With DFT-LDA, we obtain for Ce-substituted Hf0.25Zr0.75O2 with the tetragonal P42/nmc structure and an Ce cation fraction of 3.12% (unstressed, disorder represented by a single Zr24Hf7CeO64 quasirandom cell) (remark: not checked against measurements) a mean optical permittivity of 5.60.
Calculations on t-phase ZrO2 (P42/nmc) with 6.25% Lu (cation-site basis) and 1.56% compensating O vacancies (O-site basis) (ε_xx = ε_yy = 0% referred to the polar phase's (001) plane, this phase's own lowest-energy orientation, one SQS realization, Zr30Lu2O63) with r²SCAN (remark: not checked against measurements) yield a mean optical permittivity of 4.98.
Calculations on monoclinic (P21/c) Hf0.5Zr0.5O2 with Gd on 6.25% of the cation sites, Ce on 3.12% of the cation sites and compensating vacancies on 1.56% of the O sites (stress-free, one quasi-random Zr15Hf14Gd2CeO63 cell) with DFT-LDA (remark: not checked against measurements) yield a mean optical permittivity of 5.14.
Calculations on monoclinic (P21/c) Hf0.5Zr0.5O2 where V occupies 6.25% of the cation sites and N occupies 3.12% of the anion sites (unstressed, disorder represented by a single Hf15Zr15V2O62N2 quasirandom cell) with DFT-LDA (remark: not checked against measurements) yield a mean optical permittivity of 5.38.
With GGA-PBEsol, we obtain for polar orthorhombic (Pca21) HfO2 with La on 12.5% of the cation sites and compensating vacancies on 3.12% of the O sites, with the dopants clustered on neighbouring sites (stress-free, Hf28La4O62 cell) (remark: not checked against measurements; the polar phase is strongly distorted) a mean optical permittivity of 5.04.
Calculations on P21/c ZrO2 co-doped with 6.25% Gd and 6.25% Ga on the cation sublattice, charge-compensated by vacancies on 3.12% of O sites (unstressed, disorder represented by a single Zr28Gd2Ga2O62 quasirandom cell) with HSE (remark: not checked against measurements) yield a mean optical permittivity of 4.38.
With r²SCAN, we obtain for polar orthorhombic (space group No. 29) HfO2 with Ce on 12.5% of cation sites, the dopants arranged to fill adjacent cation planes normal to c in turn (relaxed lattice, Hf28Ce4O64 simulation cell) (remark: not checked against measurements) a mean optical permittivity of 5.00.
Calculations on tetragonal (P42/nmc) Hf0.5Zr0.5O2 with Mo on 12.5% of the cation sites and compensating vacancies on 6.25% of the cation sites (stress-free, one quasi-random Zr14Hf12Mo4O64 cell) with r²SCAN (remark: not checked against measurements; the tetragonal cell is distorted, and is tetragonal only on average) yield a mean optical permittivity of 5.04.
With r²SCAN, we obtain for t-ZrO2 (space group P42/nmc) co-doped with 6.25% La and 3.12% Ge on cation sites plus 1.56% compensating V_O per O site (unstressed, disorder represented by a single Zr29La2GeO63 quasirandom cell) (remark: not checked against measurements; the tetragonal cell is distorted, and is tetragonal only on average) a mean optical permittivity of 4.99.
With HSE, we obtain for Te-substituted Hf0.5Zr0.5O2 with the tetragonal P42/nmc structure and an Te cation fraction of 3.12% (unstressed, disorder represented by a single Zr16Hf15TeO64 quasirandom cell) (remark: not checked against measurements; the tetragonal cell is distorted, and is tetragonal only on average) a mean optical permittivity of 4.60.
Calculations on (Y, Ta)-codoped t-HfO2 (P42/nmc) with dopants on 3.12% and 3.12% of cation sites, respectively (unstressed, disorder represented by a single Hf30YTaO64 quasirandom cell) with r2SCAN+rVV10 (remark: not checked against measurements; the cell is held, and may deform if free) yield a mean optical permittivity of 4.76.
Calculations on t-phase HfO2 (P42/nmc) with 3.12% Ca (cation-site basis) and 1.56% compensating O vacancies (O-site basis) (ε_xx = ε_yy = -1% referred to the polar phase's (001) plane, this phase's own lowest-energy orientation, one SQS realization, Hf31CaO63) with GGA-PBEsol (remark: not checked against measurements) yield a mean optical permittivity of 5.12.
Calculations on the tetragonal P42/nmc phase of Hf0.5Zr0.5O2 with Ge on 3.12% of the cation sublattice and charge-uncompensated vacancies on 3.12% of the O sublattice (unstressed, disorder represented by a single Zr16Hf15GeO62 quasirandom cell) with DFT-LDA (remark: not checked against measurements) yield a mean optical permittivity of 5.87.
Calculations on t-phase ZrO2 (P42/nmc) with 18.8% Bi (cation-site basis) and 4.69% compensating O vacancies (O-site basis) (unstressed, disorder represented by a single Zr26Bi6O61 quasirandom cell) with DFT-LDA (remark: not checked against measurements; the cell is held, and may deform if free) yield a mean optical permittivity of 5.91.
Calculations on tetragonal (P42/nmc) HfO2 with Gd on 6.25% of the cation sites and compensating vacancies on 1.56% of the O sites (clamped to the polar phase's (001) plane at -1% biaxial strain, in its own lowest orientation, one quasi-random Hf30Gd2O63 cell) with DFT-LDA (remark: not checked against measurements) yield a mean optical permittivity of 5.16.
Calculations on t-phase HfO2 (P42/nmc) with 6.25% Mg (cation-site basis) and 3.12% compensating O vacancies (O-site basis) (ε_xx = ε_yy = +2% referred to the polar phase's (001) plane, this phase's own lowest-energy orientation, one SQS realization, Hf30Mg2O62) with DFT-LDA (remark: not checked against measurements; the tetragonal cell is distorted, and is tetragonal only on average) yield a mean optical permittivity of 4.97.
Calculations on aluminum- and scandium-doped Pca2_1 ZrO2 with the two dopants on 3.12% and 3.12% of the cation sites respectively and 1.56% of the O sites vacant for charge compensation (unstressed, disorder represented by a single Zr30AlScO63 quasirandom cell) with GGA-PBEsol (remark: not checked against measurements) yield a mean optical permittivity of 5.43.
Calculations on Hf0.5Zr0.5O2:La (6.25 cat%) in the monoclinic P21/c phase with compensating V_O on 1.56% of sites (unstressed, disorder represented by a single Hf15Zr15La2O63 quasirandom cell) with r²SCAN (remark: not checked against measurements) yield a mean optical permittivity of 4.68.
With HSE, we obtain for tetragonal (P42/nmc) Hf0.5Zr0.5O2 with La on 6.25% of the cation sites, Sc on 6.25% of the cation sites and compensating vacancies on 3.12% of the O sites (stress-free, one quasi-random Hf14Zr14La2Sc2O62 cell) (remark: not checked against measurements; the tetragonal cell is distorted, and is tetragonal only on average) a mean optical permittivity of 4.50.
With r2SCAN+rVV10, we obtain for HfO2 (polar orthorhombic Pca2₁) doped with Sr on 6.25% of the cation sublattice and charge-balanced by vacancies on 3.12% of O sites (unstressed, disorder represented by a single Hf30Sr2O62 quasirandom cell) (remark: not checked against measurements) a mean optical permittivity of 4.62.
Calculations on tetragonal (P42/nmc) Hf0.5Zr0.5O2 with Sc on 12.5% of the cation sites and compensating vacancies on 3.12% of the O sites (clamped to the polar phase's (111) plane at +2% biaxial strain, in its own lowest orientation, one quasi-random Hf14Zr14Sc4O62 cell) with DFT-LDA (remark: not checked against measurements; the tetragonal cell is distorted, and is tetragonal only on average) yield a mean optical permittivity of 5.23.
Calculations on t-phase HfO2 (P42/nmc) with 6.25% Al (cation-site basis) and 1.56% compensating O vacancies (O-site basis) (unstressed, disorder represented by a single Hf30Al2O63 quasirandom cell) with GGA-PBEsol (remark: not checked against measurements; the tetragonal cell is distorted, and is tetragonal only on average) yield a mean optical permittivity of 5.02.
Calculations on the tetragonal P42/nmc phase of ZrO2 with 3.12% of the O sublattice left vacant without charge compensation (coherent with the polar phase's (001) plane at -2% biaxial strain, in its own energetically preferred orientation, Zr32O62 simulation cell) with GGA-PBEsol (remark: not checked against measurements) yield a mean optical permittivity of 6.21.
With r2SCAN+rVV10, we obtain for t-phase HfO2 (P42/nmc) doped with 6.25% V (cation-site basis) and 3.12% N (anion-site basis) (unstressed, disorder represented by a single Hf30V2O62N2 quasirandom cell) (remark: not checked against measurements; the tetragonal cell is distorted, and is tetragonal only on average) a mean optical permittivity of 4.97.
With r²SCAN, we obtain for tetragonal (P42/nmc) Hf0.5Zr0.5O2 with La on 6.25% of the cation sites and compensating vacancies on 1.56% of the O sites (clamped to the polar phase's (111) plane at 0% biaxial strain, in its own lowest orientation, one quasi-random Hf15Zr15La2O63 cell) (remark: not checked against measurements; the tetragonal cell is distorted, and is tetragonal only on average) a mean optical permittivity of 4.84.
With DFT-LDA, we obtain for Ti-substituted HfO2 with the tetragonal P42/nmc structure and an Ti cation fraction of 6.25% (ε_xx = ε_yy = +3% referred to the polar phase's (111) plane, this phase's own lowest-energy orientation, one SQS realization, Hf30Ti2O64) (remark: not checked against measurements; the tetragonal cell is distorted, and is tetragonal only on average) a mean optical permittivity of 5.23.
With r2SCAN+rVV10, we obtain for HfO2 (polar orthorhombic Pca2₁) doped with Ga on 18.8% of the cation sublattice and charge-balanced by vacancies on 4.69% of O sites (unstressed, disorder represented by a single Hf26Ga6O61 quasirandom cell) (remark: not checked against measurements) a mean optical permittivity of 4.56.
Calculations on monoclinic (P21/c) Hf0.5Zr0.5O2 with Y on 3.12% of the cation sites and Ta on 3.12% of the cation sites (stress-free, one quasi-random Hf15Zr15YTaO64 cell) with GGA-PBEsol (remark: not checked against measurements) yield a mean optical permittivity of 5.14.
With r²SCAN, we obtain for polar orthorhombic (Pca21) HfO2 with La on 6.25% of the cation sites, Ce on 3.12% of the cation sites and compensating vacancies on 1.56% of the O sites (stress-free, one quasi-random Hf29La2CeO63 cell) (remark: not checked against measurements) a mean optical permittivity of 4.76.
Calculations on HfO2:Si (P21/c monoclinic, Si on 12.5% of cation sites) with the dopants filling neighbouring cation layers in turn, the layers normal to the b axis of the polar phase (relaxed lattice, Hf28Si4O64 simulation cell) with DFT-LDA (remark: not checked against measurements) yield a mean optical permittivity of 4.82.
With r²SCAN, we obtain for t-phase Hf0.5Zr0.5O2 (P42/nmc) with 3.12% Ba (cation-site basis) and 1.56% compensating O vacancies (O-site basis) (ε_xx = ε_yy = -1% referred to the polar phase's (001) plane, this phase's own lowest-energy orientation, one SQS realization, Zr16Hf15BaO63) (remark: not checked against measurements; the tetragonal cell is distorted, and is tetragonal only on average) a mean optical permittivity of 4.87.
With r2SCAN+rVV10, we obtain for Ce-doped m-Hf0.5Zr0.5O2 (P21/c), 6.25 cat% Ce (unstressed, disorder represented by a single Hf15Zr15Ce2O64 quasirandom cell) (remark: not checked against measurements) a mean optical permittivity of 4.86.